When tritin tetraoxide (space group P4_2/mbc) is calculated with HSEsol, the heat of formation is -1.5 eV per atom.